formula; case; theory; remark; result
reaction cyclo[CCHCHCHCH]* → cyclo[CCCHCHCH]* + H* on Mo/Si-terminated tetragonal MoSi2(110); -; r2SCAN+rVV10//rev-vdW-DF2; the same calculation in rev-vdW-DF2 missed its lab check; activation energy from the adsorbed reactant 0.55 eV
SiH3SiH2* dissociation into SiH3* and SiH2* on Cu(111); -; optB88-vdW//rev-vdW-DF2; the same calculation in rev-vdW-DF2 missed its lab check; activation energy from the adsorbed reactant 0.15 eV
the reaction CH2CCHCCH* → CH2CCHC* + CH* on Al-terminated θ-CuAl2(001); -; RPBE//rev-vdW-DF2; -; "activation energy from the adsorbed reactant 1.29 eV; Ea,app (from the gas-phase reactant) -1.13 eV"
reaction Al(acac)* → Al* + acac* on Al/Rh-terminated RhAl(110); acac: acetylacetonate; rev-vdW-DF2; "this method missed its lab check; the saddle has no imaginary mode on a rigid slab; the barrier may be too low, as DFT didn't follow the whole path; DFT didn't follow the whole path"; activation energy from the adsorbed reactant 2.22 eV
the reaction CH3NHCCH2* → CH2CNHCH2* + H* on Rh(111); -; RPBE//rev-vdW-DF2; -; activation energy from the adsorbed reactant 0.79 eV
CCHO(ads) → CCO(ads) + H(ads) on the Ir(211) surface; -; optB88-vdW//rev-vdW-DF2; the same calculation in rev-vdW-DF2 missed its lab check; activation energy from the adsorbed reactant 0.76 eV
reaction cyclo[C(CH3)(SiH3)CHCHCHCH]* → (MeCp)* + SiH3* on Sc/Si-terminated ScSi(010) (axes c < a < b); -; optB88-vdW//rev-vdW-DF2; "the same calculation in rev-vdW-DF2 missed its lab check; the program warned about an electronic state; it probably has a faster way to split"; "activation energy from the adsorbed reactant 0.45 eV; Ea,app (from the gas-phase reactant) -1.73 eV"
the reaction SiH2CH3* → CH3* + SiH2* on Mo(110); -; RPBE//rev-vdW-DF2; -; activation energy from the adsorbed reactant 1.31 eV